## HgZn2CoMg2 (space group C2/m), keeping the Mg2CoZn2Cu lattice
r²SCAN+rVV10 results
density of states N(E) averaged over approximately E_F ± 0.2 eV: 0.417 states/eV per atom